We ran rev-vdW-DF2 on r2SCAN+rVV10 geometries on the reaction Si-O + HBr → Si-Br + H-O of one molecule with one Si-O bond in vitreous SiO2 (attack on Si bonded to 4 O, cleaving one 1.62 Å bond to O that bridges 2 Si at 143°, site chosen for low product energy) (remark: barely checked against measurements; a learned potential made the glass; probably about 0.2 eV too low, to judge by coupled cluster on molecules) and found that its reaction barrier measured from the free molecule and the empty glass is 1.12 eV and its activation energy relative to the molecule's lowest-energy state next to the bond is 1.37 eV.